Calculated properties

crystal & space group & system & theory & remark & defect formation enthalpy ΔHf [eV] \\
\hline
Au15Pt & P-6m2, No. 187 & neutral Au monovacancy (V_Au) (site 1 of 5), 32-atom supercell, Pt-rich conditions & PBEsol & - & 0.51 \\
ordered In0.8Al0.2As & Cm, No. 8 & neutral Al on the In site (Al_In) (site 1 of 2), 30-site supercell, all Δμ = 0 relative to the elemental phases & PET-OMat-S (machine-learned potential) & - & -0.43 \\
ordered In0.75Ga0.125Al0.125N & Cm, No. 8 & neutral N monovacancy (V_N) (site 3 of 8), 32-site supercell, all Δμ = 0 relative to the elemental phases & r2SCAN & - & 3.14 \\
Sc10Ga3Bi3 & P-62m & neutral Sc-on-Bi antisite, 32-atom cell, from the pure elements & r²SCAN+SOC & doubtful: it includes the strain energy of another functional's geometry & 3.05 \\
Nb2In & I4/mmm & neutral Nb vacancy, 27-atom cell, Nb-rich & PBEsol & - & 2.26 \\
N3Y4Zn & P63/mmc, No. 194 & neutral N monovacancy (V_N) (site 1 of 2), 48-site supercell, all Δμ = 0 relative to the elemental phases & r²SCAN+D3(BJ) & doubtful: it includes the strain energy of another functional's geometry & 4.26 \\
La8PSn5 & I-4, No. 82 & neutral interstitial Sn (Sn_i), 28-site supercell, all Δμ = 0 relative to the elemental phases & MACE-MPA-0 (machine-learned potential) & - & 0.59 \\
AsBi2La6Te3 & P-1, No. 2 & neutral Te monovacancy (V_Te) (site 2 of 2), 36-site supercell, all Δμ = 0 relative to the elemental phases & PET-MAD-S 1.6 (machine-learned potential) & - & 4.72 \\
ordered LaTa0.5Nb0.5O4 & C2, No. 5 & neutral interstitial Ta (Ta_i), 24-site supercell, all Δμ = 0 relative to the elemental phases & MS0 & doubtful: it includes the strain energy of another functional's geometry & 4.66 \\
Ac2O3 & P-3m1, No. 164 & neutral O monovacancy (V_O) (4-fold site), 30-atom supercell, Ac-rich conditions & r2SCAN & - & 0.87 \\
CuPt-ordered GaP0.5As0.5 & - & neutral Li interstitial (Li_i), 28-site supercell, all Δμ = 0 relative to the elemental phases & PET-OMat-S (machine-learned potential) & - & -0.25 \\
CuIr2Ti & P4/mmm, No. 123 & neutral Ir monovacancy (V_Ir), 32-site supercell, all Δμ = 0 relative to the elemental phases & HSE06 & doubtful: it includes the strain energy of another functional's geometry & 2.02 \\
Br6Ca2Mn & - & neutral Br monovacancy (V_Br) (next to 3 Ca) in a sheet, 27-site supercell, all Δμ = 0 relative to the elemental phases & MACE-MPA-0 (machine-learned potential) & - & 2.99 \\
Ge3N8Zr3 & Imm2, No. 44 & neutral Ge monovacancy (V_Ge) (5-fold site), 28-site supercell, all Δμ = 0 relative to the elemental phases & PET-OMAD-S (machine-learned potential) & - & 3.20 \\
Ba2Pd4Sb3Sn & P-4m2, No. 115 & neutral Ba monovacancy (V_Ba), 30-site supercell, all Δμ = 0 relative to the elemental phases & PBEsol & - & 3.89 \\
AlNi2O4 & I41/amd, No. 141 & neutral Al monovacancy (V_Al), 28-site supercell, all Δμ = 0 relative to the elemental phases & r2SCAN & doubtful & 8.09 \\
AlGaInN3 & P3m1, No. 156 & neutral Al on the Ga site (Al_Ga), 24-site supercell, all Δμ = 0 relative to the elemental phases & TPSS & doubtful: it includes the strain energy of another functional's geometry & -1.88 \\
Ta3NbP4 & Imm2 & neutral Nb vacancy, 32-atom cell, from the pure elements & r²SCAN+SOC & doubtful: it includes the strain energy of another functional's geometry & 4.82 \\
Cs2PSe5 & P-1, No. 2 & neutral Se monovacancy (V_Se) (site 5 of 5), 32-site supercell, all Δμ = 0 relative to the elemental phases & LDA & doubtful: it includes the strain energy of another functional's geometry & 0.46 \\
KNaSn2Cl6 & R3 & neutral K vacancy, 40-atom cell, from the pure elements & r2SCAN & doubtful: it includes the strain energy of another functional's geometry & 3.99 \\
ordered MoS0.5Se1.25Te0.25 & P3m1, No. 156 & neutral S on the Se site (S_Se) (site 2 of 5), 36-site supercell, all Δμ = 0 relative to the elemental phases & PBEsol & doubtful: it includes the strain energy of another functional's geometry & -0.36 \\
LaOH & F-43m & neutral O vacancy, 24-atom cell, from the pure elements & r2SCAN & - & 6.71 \\
Ag2Au & I4/mmm, No. 139 & neutral Ag monovacancy (V_Ag), 27-atom supercell, Au-rich conditions & LDA & doubtful: it includes the strain energy of another functional's geometry & 1.41 \\
As2CuPtSr & P4/nmm, No. 129 & neutral interstitial Cu (Cu_i), 30-site supercell, all Δμ = 0 relative to the elemental phases & HSE06 & doubtful: it includes the strain energy of another functional's geometry & 1.60 \\